DFT results

Calculations on a Si vacancy near the interface of SiO2 on 4H-SiC(11-20) (distance to interface 2: 2.2 Å, within 4H-SiC, site coordination: 4 C) with hybrid DFT (HSE06) (remark: one site in one model; the defect moves or rebonds away from this site; this method missed its lab check) yield an isotropic C-13 hyperfine parameter of the atom with the largest spin population, charge +1 of 116.0 MHz.